We ran DFT (r2SCAN) on Zr3Au2Zn4 [C2/m] and found that its mean Bader atomic volume of zirconium is 15.1 Å³, its mean Bader atomic volume of gold is 23.9 Å³ and its mean Bader atomic volume of zinc is 15.8 Å³.